Computed values

With r2SCAN+rVV10, we obtain for Co(CO)3(NO) adsorbed on monolayer MoS2 (freestanding) (adsorbed without dissociation, 0.72/nm²) a shortest adsorbate-surface N(ads)···S(surf) contact (non-bonded) of 3.44 Å.